## BaPdZnAl (space group R3m), neutral Pd-on-Zn antisite, 32-atom cell
DFT-r2SCAN results
N(E) within ~0.4 eV of E_F: 0.611 states/eV per atom

## hexagonal WNi2 (space group P6/mmm, no. 191), (10-10) face, t_film = 7.0 Å
BEEF-vdW results
WF: 5.07 eV